Calculated properties

At the ωB97M-V/SMD//B3LYP-D4 level, Zr–O bond cleavage in Zr(OH)F$_2$-OZr(OH)$_3$ (a cluster model of ZrO$_2$) by HCl in aqueous solution (pathway via initial coordination of the entering group to the metal, an alternative to the lowest one located, 3 additional explicit waters, preassembled etchant at 1 mol/L) (remark: this method missed its lab check; the metal has fewer neighbors than in many solids, so may react far more easily than its film; the metal may hold too few waters; ωB97M-V's barriers on metals are below measured ones; forms with a further bridge, which can be much lower, were left out) shows a Gibbs free energy of activation ΔG‡ at 25 °C for the greatest climb from the reactants or any previously reached minimum of 69.6 kJ/mol.

According to DD-PBE0 on HSE06 geometries, zinc on the aluminum site in 2H-AlN (charge 0, spin 1/2, about C3v symmetry, nucleus: Al with 4 N at 1.89 to 1.90 Å, 4.91 Å from the atom with the most spin, mean of 3 alike) (remark: the isotropic part lacks core polarization) has a ²⁷Al isotropic hyperfine coupling constant of 1.01 MHz and a ²⁷Al anisotropic hyperfine constant b (A∥ = a + 2b) of 1.04 MHz.

According to ωB97M-V//ωB97X-D3(BJ), the gas-phase chlorination of allyl(dicarbonyl)cyclopentadienylmolybdenum by BCl$_3$, giving dicarbonylchlorido(cyclopentadienyl)molybdenum and BCl$_2$CH$_2$CHCH$_2$ (remark: not checked against measurements) has a 298 K enthalpy of the transition structure for elementary step 1 of 2 on the singlet PES relative to infinitely separated reactants of 43.6 kJ/mol.

At the ωB97X-D3(BJ) level, the gas-phase silylation reaction NbF$_5$ + SiH$_4$ → Nb(SiH$_3$)F$_4$ + HF shows a 298 K reaction entropy at 1 bar of 19.2 J/(mol K).

According to optB88-vdW//rev-vdW-DF2, the ligand-dissociation step W(cyclo[CCHCHCHCHCH])* ⟶ W* + cyclo[CCHCHCHCHCH]* at the W(110) surface (remark: the same calculation in rev-vdW-DF2 missed its lab check; an adsorbate's ring lies on the surface, and has nearly left its metal) has a forward activation barrier from the adsorbed reactant of 0.72 eV.

At the r²SCAN level, an H atom (neighbours Zn at 1.93 Å (which has 3 O), In at 1.97 Å (5 O), In at 2.04 Å (5 O); nearest O at 2.60 and 2.76 Å) at an O vacancy holding one H (charge +1; as H on metal; the missing O was bonded to 3 In and 1 Zn; nearest metals Zn at 2.0 Å, In at 2.1 Å, In at 2.2 Å, In at 2.8 Å and In at 3.5 Å) in non-crystalline In-Zn oxide of metal composition In:Zn = 2:1 (remark: such values missed their lab check, which had only other elements; a learned potential made the glass) shows a C_Q(²H) of -0.034 MHz and a η (EFG) of 0.87.

According to PBEsol on HSE06 geometries, fluorine on the oxygen site paired with aluminum on the tin site in rutile SnO$_2$ (charge +1, spin 1/2, about Cs symmetry, nucleus: Sn with 6 O at 2.05 to 2.11 Å, 4.62 Å from the atom with the most spin, mean of 2 alike) (remark: the isotropic part lacks core polarization) has an isotropic component of the tin-119 hyperfine tensor of 37.7 MHz and an axial component b of the tin-119 hyperfine tensor (A∥ = A$_{iso}$ + 2b) of -0.65 MHz.

According to HSE, strontium on the hafnium site in HfO$_2$ (Pca2$_1$, No. 29) (μ$_{tot}$(q = 0) = 0 μB, μ$_{tot}$(q = -1) = 1 μB) (remark: one charge is never the lowest (negative U)) has a configuration-coordinate difference ΔQ between the q = 0 and q = -1 equilibrium geometries of 6.86 amu^½ Å and a maximum ionic displacement between the 0 and -1 charge states of 0.48 Å.

At the r2SCAN ΔSCF level, a Ga atom (with a share of the trapped electrons; neighbours O at 1.82, 1.87 and 1.91 Å; nearest metal Ga at 2.54 Å; 1.75 Å from the defect) at an O vacancy (charge 0; the missing O was bonded to 2 Ga and 1 Zn; nearest metals Ga at 1.5 Å, Ga at 1.7 Å, Zn at 2.0 Å, Zn at 3.5 Å and Ga at 3.6 Å) in amorphous InGaZnO_x (In/Ga/Zn molar ratio 1/1/2) (remark: not checked against measurements; a learned potential made the glass) shows a Ga 2p core-level shift (CLS) from the mean Ga binding energy in the pristine film of -0.40 eV.

At the HSE06 ΔSCF on r2SCAN+rVV10 geometries level, an O atom (in C4H10AlO4; bonded to C and Al; accepting an H bond from O) of the adsorbed product of the step O-AlMe(OiPr)* + O3 → O-Al(OiPr)(OOOMe)* (earlier: AlMe2(OiPr) monomer binds at O-H and loses Me as CH4) on hydroxylated α-Al$_2$O$_3$(0001) surface with 15.3 bridging OH groups per nm² (surface coverage 0.73 nm⁻²) (remark: not checked against measurements; the product may have lower forms) shows an O 1s binding energy shift relative to O bonded to C and Al in gas-phase AlMe2(OiPr) of -2.10 eV.

According to harmonic transition-state theory on optB88-vdW//rev-vdW-DF2, the reaction Rh(CH2CHCHCH2)(Cp)* → Rh(cyclo[CCHCHCHCH])(CH2CHCHCH2)* + H* on Rh(111) precovered with 7.6 CO per nm² (surface cell area 1.57 nm²) (remark: the same calculation in rev-vdW-DF2 missed its lab check on clean surfaces' barriers; an adsorbate's ring lies on the surface, and has nearly left its metal; the barrier may be too low, as DFT didn't follow the whole path; may be too fast, as any rise to the separated fragments isn't counted) has a lg(k$_{fwd}$/s⁻¹) at 200 °C of 5.5, a lg(k$_{fwd}$/s⁻¹) at 300 °C of 6.8 and a lg(k$_{fwd}$/s⁻¹) at 400 °C of 7.8.

At the DD-r2SCAN level, gold on the gallium site in zinc-blende GaP (ground-state configuration in each charge state) (remark: not checked against measurements) shows an elastic dipole P at charge -2, Fermi level at the valence band maximum, with P$_{ij}$ = P δ$_{ij}$ (positive for expansion of the host) of 2.0 eV.